reaction AlH3(N(CH3)3)* → AlH3* + N(CH3)3* on Al/Ir-terminated IrAl(110) precovered with 6.8 Cl per nm², 1.02 nm² cell
functional: RPBE//rev-vdW-DF2
remark: it may split as it lands
forward activation barrier from the adsorbed reactant: 0.36 eV

CH3CHI adsorbed on Ru(0001) precovered with 1.3 dmbd per nm², 1.59 nm² cell, dmbd: 2,3-dimethylbutadiene
functional: r2SCAN+rVV10//rev-vdW-DF2
remark: the same calculation in rev-vdW-DF2 missed its lab check on clean surfaces; the clean surface's cell may differ in width
E_ads − E_ads(clean surface), positive if weaker: 0.17 eV

AlCl₂I* → AlClI* + Cl* step on a η2-CuAl(001) slab with Al/Cu termination, Miller indices referred to axes b < c < a
functional: optB88-vdW//rev-vdW-DF2
remark: this method puts whole depositions too far uphill
reaction energy with each species adsorbed separately: 0.08 eV

H interstitial in amorphous In-Sn-Zn-O (In:Sn:Zn = 4:1:1), mean over sites
functional: HSE06 hybrid DFT
remark: a learned potential made the glass; not checked against measurements; the RPA puts such levels lower in energy; some of its traps are shallow in r2SCAN, and may ionise in a larger cell
charge-state transition level (+1/−1) under the CBM: -1.07 eV
CTL (+1/-1) depth from the CBM, including any downhill hop at each charge: -1.09 eV